When an O atom (bonded to 1 In, 1 Ga and 1 Zn; 2.79 Å from the defect) at an O vacancy holding one H (charge -1; as H on metal; the missing O was bonded to 4 In; nearest metals In at 1.9 Å, In at 2.0 Å, In at 2.5 Å, In at 2.7 Å and Ga at 3.6 Å) in amorphous InGaZnO4 of low density (5.53 g/cm³) is calculated with HSE06 on r²SCAN geometries (remark: such values missed their lab check; a learned potential made the glass; metals trap two of the electrons, and in HSE06 such forms are almost never as stable as charge +1; includes a lasting rearrangement of the glass), the oxygen-17 quadrupolar coupling C_Q is 5.16 MHz.